Calculated properties

With PBE0-D3(BJ)/SMD//B3LYP-D4, we obtain for OH⁻ attack in water that cleaves the Ge–O bond of Ge(OH)3-OSiH3 (a molecular model of SiGe oxide) (6 additional explicit water molecules, 1 M etchant, associative mechanism) (remark: this method missed its lab check) a Gibbs energy of the reactant complex relative to the separated reactants (25 °C) of -19.5 kJ/mol, a Gibbs energy of the first transition state relative to the separated reactants (Ge-O forms, 25 °C) of 12.2 kJ/mol, a Gibbs energy of the first intermediate relative to the separated reactants (adduct, 25 °C) of 9.5 kJ/mol, a Gibbs energy of the second intermediate relative to the separated reactants (adduct, 25 °C) of -21.9 kJ/mol, a Gibbs energy of the third transition state relative to the separated reactants (Ge-O breaks, 25 °C) of 3.8 kJ/mol and a Gibbs energy of the product complex relative to the separated reactants (25 °C) of -21.5 kJ/mol.
With CCSD(T)//ωB97X-D3(BJ) (ωB97X-V for some structures), we obtain for vapor-phase Si2H6 addition to WOF4 producing W(SiH3O)(SiH3)F4 (remark: not checked against measurements; its basis overbinds saddles with such heavy atoms, so the barrier is probably too low) an activation enthalpy at 298 K (from separated reactants, singlet path) of 167.6 kJ/mol.
Calculations on the band of the umbrella of CH3 bonded to N (mixed with the antisymmetric deformation of CH3 bonded to N; 2 modes per cell) at the reacting site after the step SiMe3(NMe2) → SiMe3* + NMe2* on clean (0001) facet of hexagonal La2O3 (in-plane cell area of 1.2 nm²) with PBEsol (remark: such values missed their lab check in r2SCAN+rVV10; the product may have lower forms) yield a harmonic wavenumber (intensity-weighted mean) of 1356 cm-1.
With r2SCAN+rVV10, we obtain for the reaction Sn* + 4 F* + 2 Ga(NMe2)3(g) → Sn vacancy + SnF2(NMe2)2(g) + 2 GaF(NMe2)2(g) at a top Sn atom (originally bonded to 5 O and 1 F) on fluorinated rutile SnO2(110), with 9.3 F per nm² (1.29 nm² cell) (remark: this method missed its lab check on which materials etch; sensitive to the slab's thickness) an overall reaction energy per atom removed of 5.33 eV.
Calculations on an N dangling bond (backed by two Al and one Ga) with O in place of the N near the interface of Si3N4 on the polar faces of Al0.25Ga0.75N (1.0 Å into the Al0.25Ga0.75N from interface 2, the N face, (000-1), of Al0.25Ga0.75N against Si3N4) with HSE06 (remark: one site in one model; not checked against measurements) yield a passivation reaction energy (negative if exothermic) exchanging atoms with O2 molecules and N2 molecules (Fermi level at mid-gap of Al0.25Ga0.75N) of -4.35 eV.
With rev-vdW-DF2, we obtain for the band of the O-H stretch of OH bonded to Ga (one mode per cell) at the reacting site before the step O-H* + O-SiH2(NEt2)* → (O)2SiH2* + HNEt2 (earlier: SiH2(NEt2)2 binds at O-H and loses NEt2 as HNEt2) on a-InGaZnO4 (6.9 OH/nm²) (in-plane cell area of 1.2 nm²) (remark: not checked against measurements; one small patch, and a learned potential made the glass) an infrared intensity (per cell, field normal to the surface) of 1.9 km/mol.
With HSE06 on r2SCAN geometries, we obtain for an In atom (bonded to 6 O; 3.07 Å from the defect) at interstitial H (charge +1; as a hydroxyl; nearest metals Ga at 2.4 Å, In at 2.6 Å, Ga at 2.7 Å, Ga at 2.9 Å and Ga at 3.0 Å) in amorphous In-Ga-O with In:Ga = 1:5 (remark: such values missed their lab check, which had only other elements; a learned potential made the glass) a quadrupole coupling C_Q of ¹¹⁵In of -188 MHz.
Calculations on the Si-F pair (Si(Ga)–F(i)) in wurtzite gallium nitride (charge 0, Cs symmetry, local vibrational mode: the highest of 10 found about its light atoms) with HSE06 at r2SCAN's lattice (remark: further local modes may be missing) yield a harmonic wavenumber of 846 cm-1.
With r2SCAN, we obtain for the Se-Se pair (Se(Si)–Se(Si)) in diamond cubic silicon [Fd-3m] (minimum-energy configuration at every charge state) a lowest principal value of the elastic dipole (positive if it expands the crystal) (charge 0) of 4.0 eV, a middle principal value of the elastic dipole (positive if it expands the crystal) (charge 0) of 4.0 eV and a highest principal value of the elastic dipole (positive if it expands the crystal) (charge 0) of 8.2 eV.
Calculations on Ir(acac)(CO)2 adsorbed on Ir(111) precovered with 7.4 O per nm² (1.61 nm² cell, acac: acetylacetonate) with RPBE//rev-vdW-DF2 (remark: the same calculation in rev-vdW-DF2 missed its lab check on clean surfaces) yield an adsorption energy (negative if bound) of 0.41 eV and a change in adsorption energy from the clean surface (positive if weaker) of 1.38 eV.
With PBEsol with a finer k-mesh on r2SCAN+rVV10 geometries, we obtain for a shorted capacitor of polar (Pca21) ZrO2 (001) between Ti-ended TiN(111) electrodes (8 cation planes thick, rock-salt TiN strained to fit the film, abrupt single-domain model, polarization counted from cubic fluorite, with 1/2 O removed and 1/2 N added for each outermost cation at its top interface, at the top electrode) (remark: the same calculation in r2SCAN+rVV10 missed its lab check; a band edge is near the Fermi level in r2SCAN+rVV10, so carriers may spill into the film; electrons in the film probably pin an interface's barrier; includes any change in the interface's bonding) a change in the electron barrier on polarization switching (pointing away from the electrode minus toward it) of 0.63 eV.
With LAK on r2SCAN geometries, we obtain for an H atom (of a hydroxyl; nearest O at 0.982 and 2.06 Å; its O has Ga at 1.94 Å (which has 4 O), Ga at 2.04 Å (6 O), In at 2.46 Å (3 O)) at interstitial H (charge -1; as a hydroxyl; nearest metals Ga at 2.5 Å, Ga at 2.6 Å, In at 2.9 Å, In at 3.1 Å and Ga at 3.3 Å) in amorphous In-Ga-O with In:Ga = 1:2 (remark: such values missed their lab check, which had only other elements; a learned potential made the glass; it may ionize in a larger cell; metals trap two of the electrons, and in HSE06 such forms are almost never as stable as charge +1) a quadrupole coupling C_Q of ²H of 0.248 MHz and a field-gradient asymmetry η of 0.03.
Calculations on the B-Mg pair (B(Si)–Mg(Si)) in α-quartz silica (minimum-energy configuration at every charge state) with DD-r2SCAN (remark: the supercell may bias an open shell's anisotropy; not checked against measurements) yield a lowest principal value of the elastic dipole (positive if it expands the crystal) (charge 0) of -8.1 eV, a middle principal value of the elastic dipole (positive if it expands the crystal) (charge 0) of 0.2 eV and a highest principal value of the elastic dipole (positive if it expands the crystal) (charge 0) of 7.2 eV.
Calculations on the reaction RhCp(CO)2* → Rh(cyclo[CCHCHCHCH])(CO)2* + H* on Rh(100) with RPBE//rev-vdW-DF2 (remark: this method puts whole depositions too far uphill; an adsorbate's ring lies on the surface, and has nearly left its metal) yield a reaction energy (each species adsorbed separately) of -0.64 eV.
With PBEsol on r2SCAN+rVV10 geometries, we obtain for an unsupported ultrathin film of rutile-phase TiO2 (P42/mnm) consisting of 6 cation planes parallel to (110) ((2×1) surface supercell, unpassivated, 2 Ga_Ti + 1 V_O per 38 Å², dopants in the central layers) (remark: not checked against measurements) a solution energy (taking up β-Ga2O3 and giving off rutile TiO2) of 0.843 eV per Ga and a magnitude of the change on doping in the vacuum-level step of 0.36 eV.
Calculations on a surface Zn atom (bonded to 3 O, and to I of the adsorbate; 0.1 Å below the adsorbate-free surface's top heavy atom; one of 2 alike) beside reacted SiH2I2 (split into H2ISi (on O and Zn) and I (on Zn)) on clean wz-ZnO(10-10) surface (adsorbed at a surface density of 0.75 × 10¹⁴ per cm²) with r2SCAN ΔSCF on r2SCAN+rVV10 geometries (remark: its lab check passed, but had no case like this; its calibration, in a metal, may not carry over; other products may be lower) yield a core-level Zn 2p3/2 binding energy (from the vacuum level of the adsorbate-free surface, calibrated to one measured line) of 1026.85 eV.
With DD-PBE0 on HSE06 geometries, we obtain for substitutional Cr on the Hf site (Cr(Hf)) in ordered Hf0.5Zr0.5O2 [Pc] (polar orthorhombic phase, Hf and Zr in alternate (001) planes, charge +1, spin 1/2, about C1 symmetry, nucleus: Hf with 7 O at 2.09 to 2.26 Å, 3.55 Å from the atom with the most spin) (remark: may be spin-contaminated) a net spin on the atom (in its Voronoi cell) of 0.003 electrons.
Calculations on a metal with a share of the trapped electrons at an O vacancy holding one H (charge -1; with two electrons trapped on metals) in amorphous In-Ga-Zn oxide (In:Ga:Zn = 4:2:3) with r2SCAN ΔSCF (remark: not checked against measurements; a learned potential made the glass; without the cell's charged background, about 0.2 eV higher per unit of positive charge; most sites may ionize in a larger cell; most sites are probably less stable than at charge +1) yield a core-level Zn 2p binding-energy shift (relative to its element's mean in the defect-free film, mean over 5 sites where that is Zn) of -0.07 eV, a core-level Zn 2p binding-energy shift (relative to its element's mean in the defect-free film, lowest of 5 sites where that is Zn) of -0.31 eV and a core-level Zn 2p binding-energy shift (relative to its element's mean in the defect-free film, highest of 5 sites where that is Zn) of 0.18 eV.
Calculations on the recoil ejection of GeH2SiF3 from the surface of Si0.5Ge0.5(100)-(2×1), with one H on each dimer atom, then modified (added HF: 4.9 per nm²) (kick along the outward normal to the group GeH2SiF3 as a whole, which has 1 Ge-Si bond to the surface and whose Ge lies 1.66 Å below the highest atom, 1.22 nm² cell at 0 K) with r2SCAN molecular dynamics (remark: not checked against measurements; may be off, as the trajectory didn't conserve energy well) yield an outward kinetic energy left to the GeH2SiF3 once it has escaped (estimated after a recoil of 4.507 eV) of 0.24 eV.
Calculations on Hf0.5Zr0.5O2:La,Gd (P21/c monoclinic), La on 6.25% and Gd on 6.25% of cation sites, compensating vacancies on 3.12% of O sites (unstressed, disorder represented by a single Hf14Zr14La2Gd2O62 quasirandom cell) with HSE06 on r2SCAN+rVV10 geometries (remark: not checked against measurements; 4f levels left out) yield a calculated band gap (counting any defect levels) of 4.95 eV.
With r2SCAN on r2SCAN+rVV10 geometries, we obtain for an O atom (in HOZn; bonded to H and Zn; accepting an H bond from O) of the adsorbed product of the step O-ZnEt* + H2O → O-Zn(OH)* + C2H6 (earlier: ZnEt2 binds at O-H and loses Et as C2H6) on OH-terminated bixbyite In2O3(111) with a bridging OH density of 3.4 nm⁻² (adsorbed at a surface density of 0.56 × 10¹⁴ per cm²) (remark: the product may have lower forms) a Bader charge of O (ground state) of -1.26 e, a Bader charge of O (with the core hole, counting its charge) of -0.76 e and an adsorbate's gain of Bader electrons with the core hole (which overstates the charge transfer) of 0.24.
Calculations on Na on B's site in zinc-blende BP [F-43m] (charge +1, 1 unpaired electron, Na relaxed off the site) with r2SCAN (remark: rough, as its spin state depends on the k-points; rough, as an atom is too loosely held to be harmonic; its structure depends on the supercell's size) yield a stretching force constant between Na and P (the 2 nearest P among the neighbors of Na and of its starting site) of 8.6 eV/Å², a stretching force constant between Na and P (the 3rd nearest P among the neighbors of Na and of its starting site) of 8.2 eV/Å² and a stretching force constant between Na and P (the 4th nearest P among the neighbors of Na and of its starting site) of 2.6 eV/Å².
Calculations on the Zn-H pair (Zn(Al)–H(i)) in w-aluminum nitride (μ_tot(q = +1) = 1 μB, μ_tot(q = 0) = 0 μB) with HSE06 yield a mass-weighted displacement ΔQ between the charge states (+1/0) of 1.28 amu^½ Å and a largest displacement of an atom between the charge states (+1/0) of 0.12 Å.
Calculations on substitutional W on the Al site (W(Al)) in alpha-alumina (μ_tot(q = -1) = 2 μB, μ_tot(q = -2) = 1 μB) with HSE06 (remark: one charge is never the lowest (negative U); a lower state was found; such energies were too low in their lab check) yield a vertical photoionization energy (electron release from charge -2) of 2.64 eV and a vertical emission energy if radiative (hole capture at charge -2) of 5.47 eV.
Calculations on an In atom (with a share of the trapped electrons; neighbours O at 2.05, 2.23, 2.31 and 2.41 Å; nearest metal In at 2.70 Å; 3.71 Å from the defect) at interstitial H (charge -1; as a hydroxyl; nearest metals Ga at 2.3 Å, Ga at 2.6 Å, In at 2.6 Å, In at 2.9 Å and Ga at 3.1 Å) in amorphous In-Ga oxide (In:Ga = 1:1) with r2SCAN ΔSCF (remark: not checked against measurements; a learned potential made the glass; metals trap two of the electrons, and in HSE06 such forms are almost never as stable as charge +1; includes a lasting rearrangement of the glass; without the cell's charged background, about 0.2 eV higher per unit of positive charge) yield a core-level In 3d binding-energy shift (relative to its element's mean in the defect-free film) of -0.28 eV.
Calculations on interstitial Ca in amorphous LaAlO3 (net charge +2, mean of the cells) with r2SCAN (remark: not checked against measurements; a learned potential made the glass) yield a barrier to migrate 10 Å from its lowest site of 3.22 eV.
Calculations on the reaction CH3C(C)C(C)CH3* → 2 CH3CC* on Ru/Si-terminated CsCl-type RuSi(110) precovered with 14.4 Si per nm² (0.97 nm² cell) with harmonic transition-state theory on r2SCAN+rVV10//rev-vdW-DF2 (remark: the same calculation in rev-vdW-DF2 missed its lab check on clean surfaces' barriers; the surface itself rearranges; the barrier may be too low, as DFT didn't follow the whole path) yield a log10 of the backward rate constant in s⁻¹ (300 °C, per site at unit coverages) of -2.8.
Calculations on diamond(111), with one H on each top C atom, after replacing 13.7 H per nm² by F (surface area of 0.88 nm² per cell) with r2SCAN+rVV10 yield a number of broken back bonds in the cell of 0.
Calculations on an O atom (neighbours Ga at 2.03 Å (which has 5 O), Ga at 2.04 Å (5 O), In at 2.18 Å (5 O), In at 2.37 Å (6 O); 2.42 Å from the defect) at interstitial H (charge -1; as H on metal; nearest metals Ga at 1.7 Å, In at 2.2 Å, In at 2.8 Å, Ga at 2.9 Å and Ga at 3.1 Å) in amorphous In-Ga-O with In:Ga = 2:1 with HSE06 on r2SCAN geometries (remark: such values missed their lab check; a learned potential made the glass; the structure isn't a minimum in HSE06; usually not the lowest form at this charge) yield a quadrupole coupling C_Q of ¹⁷O of -2.58 MHz and a field-gradient asymmetry η of 0.60.
With optB88-vdW//rev-vdW-DF2, we obtain for Al(C2H5)3Cl* dissociation into Al(C2H5)2Cl* and C2H5* on the Al/Ru-terminated RuAl(110) surface (remark: this method puts whole depositions too far uphill; a bond is so stretched that an adsorbate may be little more than its pieces) a reaction energy (each species adsorbed separately) of -1.17 eV.
Calculations on an O atom (bonded to 2 Ga and 1 Zn at 1.88 to 2.01 Å) in amorphous Ga-Zn oxide (Ga:Zn = 5:1) (defect-free, quenched sample 3) with r2SCAN (remark: such values missed their lab check; a learned potential made the glass; the sign means little, as η is near 1) yield a quadrupole coupling C_Q of ¹⁷O of -3.24 MHz and a field-gradient asymmetry η of 0.92.
Calculations on a Zn atom (bonded to 4 O; 3.23 Å from the defect) at an O vacancy (charge +2; the missing O was bonded to 2 In and 1 Zn; nearest metals In at 2.3 Å, Zn at 2.6 Å, Zn at 2.8 Å, In at 2.9 Å and Zn at 3.2 Å) in amorphous multicomponent oxide with In, Ga and Zn cations in a mole ratio of 2:1:2 with r2SCAN (remark: not checked against measurements; a learned potential made the glass; without the cell's charged background, about 0.2 eV higher per unit of positive charge; with the core hole its sign may differ) yield an initial-state Zn 1s binding-energy shift (relative to its element's mean in the defect-free film) of 0.41 eV and an initial-state Zn 1s binding-energy shift (relative to the same atom without the defect) of 0.26 eV.